DFT results

| formula | symmetry | system | theory | remark | mean electron effective mass [electron masses] | experiment |
|---|---|---|---|---|---|---|
| Li8HfO6 | R-3 | on the lattice of Li8CeO6 | mBJ | doubtful | 2.31 | - |
| calcite LuBO₃ | - | - | r2SCAN+D3(BJ) | - | 0.47 | - |
| BaSrZr2O6 | Amm2 | +1% uniaxial strain along [001], other dimensions held | LDA | - | 0.52 | - |
| MgZnO₂ | P-6m2 | -0.75% biaxial strain in the (10-10) plane | r2SCAN+D3(BJ) | - | 0.28 | - |
| GeSi3O8 | P2/m | +1% biaxial strain in the (001) plane | GLLB-SC | - | 0.49 | - |
| O3-NaCoO₂ | R-3m | +3% uniaxial strain along [1-100], other dimensions held | TASK | doubtful: the result may have an error that comes from the set-up or the analysis | 1.53 | - |
| ZnCdGa₄O₈ | F-43m | - | WC | - | 0.21 | - |
| rock-salt PbSe | Fm-3m | -1.6% biaxial strain in the (001) plane | PW91 | doubtful: the gap is so narrow that the bands may be inverted | 0.12 | unstrained PbSe (Fm-3m): electron mass = 0.07 m_e (300 K) |
| B2NP | R3m | - | r²SCAN | - | 0.40 | - |
| AlB₅N₆ | Amm2 | at 6 GPa | GFN1-xTB (tight binding) | - | 0.62 | - |
| GeSiO4 | P21 | +1.5% biaxial strain in the (001) plane, other dimensions held | PBE | - | 0.60 | - |
| Pb₂HfTiO₆ | P4/mmm | at 3 GPa | PBEsol | doubtful | 0.72 | - |